Calculated properties

- diamond cubic elemental silicon [Fd-3m, cubic], iron at an interstitial site, charge 0, spin 1, about Td symmetry, nucleus: Si with 4 Si at 2.35 to 2.38 Å and 1 Fe at 2.74 Å, 2.74 Å from the atom with the most spin, mean of 6 alike: r²SCAN on HSE06 geometries (remark: the isotropic part lacks core polarization) ²⁹Si isotropic hyperfine coupling constant -4.11 MHz, anisotropic ²⁹Si hyperfine constant b (A∥ = a + 2b) 1.03 MHz